First-principles data

compound & space group & case & method & remark & result \\
\hline
Ir(111) (clean) & - & band of the symmetric Ga-C stretch of CH3 bonded to Ga (one mode per cell) at the reacting site after the step GaMe3 → GaMe2* + Me*, 1.0 nm² surface cell & rev-vdW-DF2 & the product may have lower forms & ⟨d⟩ of the stretching bonds 2.005 Å \\
Mo2C & Pbcn & B migration by the interstitial mechanism, in the fastest direction, along [001] & r²SCAN + harmonic transition-state theory & not checked against measurements; one saddle of the network is mostly a move of host atoms, with an assumed prefactor; most of the impurity would be trapped at vacancies, so a measured diffusivity would be lower & common logarithm of the diffusion constant in m² s⁻¹ at 100 °C -35.5; common logarithm of the diffusion constant in m² s⁻¹ at 400 °C -22.3; common logarithm of the diffusion constant in m² s⁻¹ at 800 °C -16.2; diffusion Ea (local Arrhenius slope, 400 °C) 2.19 eV; log₁₀[D₀/(m² s⁻¹)] at 400 °C -5.9 \\
reaction Ti(CH3)2Cp2(g) + 3/2 SiH3Cl(g) → TiSi(s) + 16/7 CpH(g) + 1/2 SiHCl3(g) + 2 H2(g) + 4/7 CH4(g) & - & - & ωB97M-V with measured sublimation enthalpies and rev-vdW-DF2's formation energy of the solid & this method missed its lab check & reaction enthalpy ΔH at T = 298 K -0.09 eV \\
MgZnSe2 & P-4m2 & interstitial Si, an ordered alloy & DD-RSH-CAM & a lower state may be missing; a charge may not be stable; this method missed its lab check on levels & free-to-bound emission linewidth at room temperature (hole capture in charge state +1) 0.62 eV \\
wurtzite GaN & P6₃mc, #186 & silicon–iron defect pair (Si_Ga–Fe_Ga), charge +1, spin 5/2, about C1 symmetry, nucleus: Fe with 4 N at 1.95 to 2.03 Å, part of the defect and with the most spin & r²SCAN on HSE06 geometries & - & net spin within the atom's Voronoi cell 4.000 electrons \\
added Ni atom in a-Al₂SiO₅ & - & energetically preferred site of each cell, arithmetic mean over cells & DD-PBE0 on r²SCAN geometries & not checked against measurements; a learned potential made the glass & (+2/+1) CTL above the VBM 4.49 eV; (+1/−1) CTL above the VBM 5.77 eV \\
polar orthorhombic (Pca21) HfO2 with La on 6.25% of the cation sites and Ta on 6.25% of the cation sites & - & clamped to the polar phase's (001) plane at -2% biaxial strain, in its own lowest orientation, one quasi-random Hf28La2Ta2O64 cell & PBEsol & not checked against measurements & energy difference from the polar Pca2_1 film, E − E_film(Pca2_1) -22.0 meV per formula unit \\
theta-Al2O3 & C2/m & interstitial H next to interstitial H, charge -1, spin 1/2, about C1 symmetry, nucleus: Al with 4 O at 1.76 to 1.83 Å and 1 H at 2.00 Å, 2.0 Å from the atom with the most spin & HSE06 & this charge is never the stable one; the isotropic part lacks core polarization & ²⁷Al Fermi contact coupling A_iso 10.9 MHz; axial part b of the aluminum-27 hyperfine interaction (A∥ = A_iso + 2b) 7.65 MHz \\
A-type La₂O₃ & - & cobalt substituting for lanthanum, charge +3, spin 5/2, about Cs symmetry, nucleus: O with 1 Co at 1.80 Å and 3 La at 2.59 to 2.75 Å, 1.8 Å from the atom with the most spin, mean of 2 alike & PBEsol on HSE06 geometries & a lower, rearranged state exists; not a gapped ground state in this method & a_iso(¹⁷O) -9.79 MHz; anisotropic ¹⁷O hyperfine coupling constant b (A∥ = a + 2b) 2.04 MHz; CQ(¹⁷O) 1.92 MHz; net spin within the atom's Voronoi cell 0.454 electrons \\
clean (100) surface of germanium with p(2×2) ordering of buckled dimers & - & surface Ge atom (bonded to 3 Ge, and to F of the adsorbate; 0.4 Å below the adsorbate-free surface's top heavy atom) beside reacted SF4 (split into F2S (on Ge) and 2 × F (on Ge)), coverage = 0.78/nm2 & HSE06 ΔSCF on r²SCAN+rVV10 geometries & its lab check passed, but had no case like this; a 3p hole stands in for the 3d one; other products may be lower & Ge 3d5/2 core ionization energy (relative to the vacuum level of the surface with no adsorbate, calibrated using one experimental peak) 34.19 eV; germanium 3d5/2 core-electron binding energy shift (ΔCEBE) from the same level in the substrate 0.37 eV \\
diamond cubic Si & Fd-3m & Zn on Si's site next to interstitial C, net spin 0 μB at charge 0 and 1 μB at charge -1, in a metastable form at charge -1 & HSE06 & it has rearranged away from the named sites; the same atoms are lower as another defect; one charge would lose its carrier to a band; from an extrapolated curve; such values missed their lab check & energy released on relaxing charge state -1 from the equilibrium geometry of charge state 0 to its own 0.09 eV; S (q = -1, from the q = 0 geometry) 8.5 \\
non-crystalline In-Ga oxide of metal composition In:Ga = 2:1 & - & In atom (bonded to 6 O; 3.99 Å from the defect) at interstitial H (charge -1; as H on metal; nearest metals In at 1.8 Å, In at 1.9 Å, In at 2.9 Å, In at 3.0 Å and Ga at 3.7 Å) & LAK on r²SCAN geometries & such values missed their lab check, which had only other elements; a learned potential made the glass; usually not the lowest form at this charge & ¹¹⁵In quadrupole coupling C_Q (eQV_zz/h) -231 MHz \\
RhCp(CO)2 adsorbed on Rh(100) & - & - & detailed balance with unit sticking on r²SCAN+rVV10//rev-vdW-DF2 & the same calculation in rev-vdW-DF2 missed its lab check on binding energies; an adsorbate's ring lies on the surface, and has nearly left its metal & log10 of the desorption rate constant in s⁻¹ at 200 °C -32.2; log10 of the desorption rate constant in s⁻¹ at 300 °C -23.3; log10 of the desorption rate constant in s⁻¹ at 400 °C -17.1 \\
4H-SiC & P63mc & Al on Si's site next to Ge on Si's site, 4H polytype, charge 0, spin 1/2, on the hexagonal site of Si and the hexagonal site of Si, about C1 symmetry, nucleus: C with 3 Si at 1.85 to 1.87 Å and 1 Al at 2.01 Å, with the most spin & PBEsol on HSE06 geometries & probably depends on the cell's size & carbon-13 contact hyperfine coupling 6.49 MHz; b(¹³C) (where A∥ = a + 2b) 10.4 MHz; net spin within the atom's Voronoi cell 0.103 electrons \\
zinc-blende ZnS & F-43m & interstitial Cr & r²SCAN with HSE06 band edges & a lower state may be missing; a further charge may be stable & lowest thermodynamically stable charge state 0.00 e \\
uncoated RuAl(110) substrate & - & ordered monolayer of the sulfonic acid C12H26O3S (R-SO3H → RSO3* + ½ H2, R = dodecyl) & optB88-vdW on rev-vdW-DF2 geometries & not checked against measurements; r2SCAN+rVV10's magnetism here may be an artefact; a small difference, which magnifies errors & reaction energy ΔEr per molecule inserted into the monolayer (from 3.19 to 3.99 molecules/nm², negative if downhill) -2.9 eV \\